Computed values

* NbCo5 (space group P-62m): r2SCAN meta-GGA (remark: doubtful) atomic volume 11.7 A^3/atom
* CsYSnCl6 (space group P312), -0.75% equibiaxial strain in (0001): DD-RSH-CAM calculated electronic band gap 6.46 eV
* chalcopyrite copper gallium selenide, -0.5% equibiaxial strain in (100): PET-OMat-S (machine-learned potential) (remark: without LO-TO splitting) highest-frequency Γ mode without LO–TO splitting 231 cm⁻¹; vs experimental value: unstrained CuGaSe2 (chalcopyrite, I-42d): highest zone-centre phonon = 273 cm⁻¹ (single crystal, E mode, Raman)
* SrAg2GaGe (space group Imm2): DFT (PBEsol) minimum optical phonon frequency ω_min at the Γ point (imaginary modes negative) 46.14 cm⁻¹